First-principles data

When the (110) surface of LiBi (space group P4/mmm) (11.8 Å film) is calculated with DFT (PBEsol), the average distance from each atom to its closest neighbor is 3.083 angstrom, the extent of the slab's atomic coordinates along the surface normal is 9.300 angstrom and the shortest interatomic distance is 3.040 angstrom.
We ran DFT (PBEsol) on the (010) facet of orthorhombic CoNiSi2 (space group Pmc21) (film 5.8 angstroms in thickness) and found that its average distance from each atom to its closest neighbor is 2.210 angstrom, its extent of the slab's atomic coordinates along the surface normal is 4.789 angstrom and its shortest interatomic distance is 2.179 angstrom.
We ran DFT (PBE) on the (10-10) facet of wurtzite GaSb (film 7.6 angstroms in thickness) and found that its average distance from each atom to its closest neighbor is 2.649 angstrom, its extent of the slab's atomic coordinates along the surface normal is 5.671 angstrom and its shortest interatomic distance is 2.614 angstrom.
When an atomically thin sheet of monoclinic MoReS4 (space group C2/m) (3-layer-thick film) is calculated with PBE+D3(BJ), the average distance from each atom to its closest neighbor is 2.386 angstrom, the thickness excluding van der Waals radii is 15.38 angstrom and the average spacing between adjacent layers is 6.039 angstrom.
We ran DFT (PBE) on the (010) facet of monoclinic ordered Ta0.5Nb0.5P2 (space group Cm) (film 9.9 angstroms in thickness) and found that its average distance from each atom to its closest neighbor is 2.419 angstrom, its extent of the slab's atomic coordinates along the surface normal is 8.343 angstrom and its shortest interatomic distance is 2.189 angstrom.
We ran DFT (PBEsol) on the (11-20) facet of rhombohedral ordered YSc0.5Al0.5N2 (space group R3m) (film 8.1 angstroms in thickness) and found that its average distance from each atom to its closest neighbor is 2.124 angstrom, its extent of the slab's atomic coordinates along the surface normal is 6.799 angstrom and its shortest interatomic distance is 1.893 angstrom.
We ran DFT (PBE) on the (100) facet of tetragonal Pb4SnS4Se (space group I4mm) (film 4.3 angstroms in thickness) and found that its average distance from each atom to its closest neighbor is 2.742 angstrom, its extent of the slab's atomic coordinates along the surface normal is 2.442 angstrom and its shortest interatomic distance is 2.683 angstrom.
We ran DFT (PBE) on a sheet of In3AlGa2Se6 and found that its average distance from each atom to its closest neighbor is 2.576 angstrom, its thickness excluding van der Waals radii is 5.136 angstrom, its lattice constant a is 6.819 angstrom, its average distance between Ga and its 4 nearest neighbours is 2.582 angstrom and its average distance between Al and its 4 nearest neighbours is 2.536 angstrom.
We ran r2SCAN meta-GGA on the (001) surface of Ni3In2Sb2 (space group C2/m) (5.0 Å film) and found that its average distance from each atom to its closest neighbor is 2.549 angstrom, its extent of the slab's atomic coordinates along the surface normal is 3.178 angstrom and its shortest interatomic distance is 2.533 angstrom.
We ran DFT (PBEsol) on the (11-20) facet of rhombohedral InScZnO4 (space group R3m) (film 8.5 angstroms in thickness) and found that its average distance from each atom to its closest neighbor is 1.991 angstrom, its extent of the slab's atomic coordinates along the surface normal is 6.986 angstrom and its shortest interatomic distance is 1.883 angstrom.
When the (111) facet of L12 MnPt3 (film 8.9 angstroms in thickness) is calculated with DFT (PBEsol), the average distance from each atom to its closest neighbor is 2.697 angstrom, the extent of the slab's atomic coordinates along the surface normal is 6.759 angstrom and the shortest interatomic distance is 2.674 angstrom.
We ran PBE+D3(BJ) on an atomically thin sheet of hexagonal TaTe2 (space group P63/mmc) (1 layer thick) and found that its average distance from each atom to its closest neighbor is 2.795 angstrom, its thickness excluding van der Waals radii is 3.679 angstrom and its lattice constant a is 3.645 angstrom.